The (010) surface of monoclinic SiGe<sub>2</sub>N<sub>4</sub> (space group P2<sub>1</sub>/m) (4.5 Å thick) was studied in r2SCAN, where its mean distance to the nearest neighbour equals 1.726 Å, its distance between the film's outermost nuclei equals 3.713 Å and its shortest distance between two atoms equals 1.613 Å. The (100) surface of Li2PbGeSe4 (space group I-42m) (10.3 Å film) was studied in HSE06, where its mean distance to the nearest neighbour equals 2.496 Å, its distance between the film's outermost nuclei equals 9.843 Å and its shortest distance between two atoms equals 2.337 Å. The (10-10) surface of hexagonal AuRhO<sub>2</sub> (gold rhodium oxide) (space group P6<sub>3</sub>/mmc) (13.3 Å thick) was studied in HSE06, where its mean distance to the nearest neighbour equals 2.020 Å, its distance between the film's outermost nuclei equals 12.29 Å and its shortest distance between two atoms equals 1.964 Å. Within r2SCAN, the (100) surface of orthorhombic intermetallic Ti<sub>3</sub>TaW<sub>4</sub> (space group Cmm2) (7.9 Å thick) is found to have a mean distance to the nearest neighbour of 2.617 Å, a distance between the film's outermost nuclei of 6.378 Å and a shortest distance between two atoms of 2.466 Å. Within HSE06, the (110) surface of orthorhombic In<sub>2</sub>AlP<sub>3</sub> (indium aluminum phosphide) (space group Cmc2<sub>1</sub>) (11.9 Å thick) is found to have a mean distance to the nearest neighbour of 2.429 Å, a distance between the film's outermost nuclei of 11.58 Å and a shortest distance between two atoms of 2.301 Å. Within PBEsol, the (110) surface of cubic intermetallic TiMnFePt (space group F-43m) (4.2 Å thick) (remark: doubtful) is found to have a mean distance to the nearest neighbour of 2.325 Å, a distance between the film's outermost nuclei of 2.283 Å and a shortest distance between two atoms of 2.134 Å. The (110) surface of Pb4SnSeTe4 (space group I4mm) (9.5 Å film) was studied in HSE06, where its mean distance to the nearest neighbour equals 3.011 Å, its distance between the film's outermost nuclei equals 6.461 Å and its shortest distance between two atoms equals 2.707 Å. The (11-20) surface of beta-SrCN2 (space group R-3m) (5.9 Å film) was studied in HSE06, where its mean distance to the nearest neighbour equals 1.546 Å, its distance between the film's outermost nuclei equals 3.756 Å and its shortest distance between two atoms equals 1.221 Å. Within PBEsol, a thin film exposing the (010) face of intermetallic TiV<sub>6</sub>Mo<sub>5</sub> (t<sub>film</sub> ≈ 13 Å, surface ∥ parent {110}_cubic, outermost V → Mn) is found to have a mean distance to the nearest neighbour of 2.526 Å, a height between the outermost atoms of 10.56 Å and a distance from a replaced site to the nearest atom of the rest of the film of 2.412 Å. The (110) surface of orthorhombic Zr<sub>3</sub>GeO (space group Cmcm) (10.1 Å thick) was studied in r2SCAN, where its mean distance to the nearest neighbour equals 2.340 Å, its distance between the film's outermost nuclei equals 8.927 Å and its shortest distance between two atoms equals 2.194 Å. A thin film exposing the (110) face of lanthanum dititanate (La<sub>2</sub>Ti<sub>2</sub>O<sub>7</sub>) (~12 Å thick, indexed on the ordered crystal's axes, outermost O replaced by Se) was studied in PBEsol, where its mean distance to the nearest neighbour equals 1.939 Å, its height between the outermost atoms equals 11.71 Å and its distance from a replaced site to the nearest atom of the rest of the film equals 2.422 Å. Within r2SCAN, the (110) surface of cubic Cs<sub>2</sub>TaBr<sub>6</sub> (cesium tantalum bromide) (space group Fm-3m) (7.5 Å thick) is found to have a mean distance to the nearest neighbour of 2.817 Å, a distance between the film's outermost nuclei of 7.294 Å and a shortest distance between two atoms of 2.537 Å. The (11-20) surface of Ga5NP3As (space group R3m) (3.8 Å film) was studied in r2SCAN, where its mean distance to the nearest neighbour equals 2.165 Å, its distance between the film's outermost nuclei equals 2.742 Å and its shortest distance between two atoms equals 1.865 Å. Within r2SCAN, the (100) surface of monoclinic intermetallic Ca<sub>2</sub>Pd<sub>2</sub>Au<sub>3</sub> (space group C2/m) (13.4 Å thick) is found to have a mean distance to the nearest neighbour of 2.742 Å, a distance between the film's outermost nuclei of 11.46 Å and a shortest distance between two atoms of 2.687 Å. Within PBEsol, a thin film exposing the (0001) face of Sc<sub>4</sub>Ir<sub>2</sub>Si (scandium iridium silicide) (~15 Å thick, indexed on the ordered crystal's axes, outermost Sc replaced by Hf) is found to have a mean distance to the nearest neighbour of 2.711 Å, a height between the outermost atoms of 12.71 Å and a distance from a replaced site to the nearest atom of the rest of the film of 2.723 Å. Within r2SCAN, the (001) surface of RhSn4 (space group I41/acd) (11.6 Å film) is found to have a mean distance to the nearest neighbour of 2.719 Å, a distance between the film's outermost nuclei of 8.874 Å and a shortest distance between two atoms of 2.675 Å. The (100) surface of BaPtZn3 (space group I4mm) (6.6 Å film) was studied in PBEsol, where its mean distance to the nearest neighbour equals 2.663 Å, its distance between the film's outermost nuclei equals 4.491 Å and its shortest distance between two atoms equals 2.479 Å. Within r2SCAN, the (110) surface of Al2GeS (space group I-42d) (9.9 Å film) is found to have a mean distance to the nearest neighbour of 2.383 Å, a distance between the film's outermost nuclei of 8.763 Å and a shortest distance between two atoms of 2.312 Å. Within PBEsol, the (100) surface of monoclinic EuSnF<sub>7</sub> (europium tin fluoride) (space group P2<sub>1</sub>) (11.8 Å thick) is found to have a mean distance to the nearest neighbour of 2.006 Å, a distance between the film's outermost nuclei of 11.98 Å and a shortest distance between two atoms of 1.908 Å. Within r2SCAN, the (10-11) surface of Nb<sub>6</sub>Ni<sub>7</sub> μ phase (12.4 Å thick) is found to have a mean distance to the nearest neighbour of 2.505 Å, a distance between the film's outermost nuclei of 11.68 Å and a shortest distance between two atoms of 2.379 Å. Within r2SCAN, the (100) surface of orthorhombic intermetallic TiIn (space group Pmma) (9.7 Å thick) is found to have a mean distance to the nearest neighbour of 2.843 Å, a distance between the film's outermost nuclei of 7.652 Å and a shortest distance between two atoms of 2.727 Å. A thin film exposing the (110) face of intermetallic NbPdZn<sub>2</sub> (~8 Å thick, indexed on the ordered crystal's axes, outermost Nb replaced by W) was studied in PBEsol, where its mean distance to the nearest neighbour equals 2.606 Å, its height between the outermost atoms equals 6.234 Å and its distance from a replaced site to the nearest atom of the rest of the film equals 2.630 Å. The (110) surface of cubic intermetallic MgYScAl (space group F-43m) (7.5 Å thick) was studied in r2SCAN, where its mean distance to the nearest neighbour equals 3.039 Å, its distance between the film's outermost nuclei equals 5.639 Å and its shortest distance between two atoms equals 2.995 Å. The (10-11) surface of rhombohedral intermetallic Mg<sub>4</sub>Au<sub>2</sub>Sn (space group R-3m) (11.9 Å thick) was studied in r2SCAN, where its mean distance to the nearest neighbour equals 2.708 Å, its distance between the film's outermost nuclei equals 10.59 Å and its shortest distance between two atoms equals 2.596 Å.